BaMgGa$_3$ [I$\bar{4}$m2, No. 119], (100) facet, 9.0 Å film by HISS → theoretical band gap 0.0 eV
TiV2Si6 [C222], (001) surface, 19.1 Å film by DFT-r2SCAN → theoretical band gap 0.0 eV
LaCu$_2$InO$_4$ [P$\bar{3}$m1, No. 164], (11$\bar{2}$0) facet, 5.4 Å film by HSE12s+SOC → theoretical band gap 1.8 eV
Lu$_2$BiO$_2$ [I4/mmm, No. 139] by DFT-HSE06 → theoretical band gap 0.0 eV [experiment: band gap = 0 eV (ThCr2Si2 type, a metal, no gap)]
MnAu$_2$Ag [I$\bar{4}$m2, No. 119], (100) facet, 8.0 Å film by DFT-HSE06 → theoretical band gap 0.0 eV
AsP$_3$ [Cm, No. 8], atomically thin sheet, 1 layer by MVS → theoretical band gap 2.2 eV
Ta$_4$Mo, slab model of the (100) surface, about 11 Å thick ({210} on the underlying cubic axes), with Ni for the outermost Ta by WC → theoretical band gap 0.0 eV
KLi$_2$AcBi$_2$ [P$\bar{3}$m1, No. 164], (11$\bar{2}$0) facet, 7.3 Å film by HSEsol → theoretical band gap 1.0 eV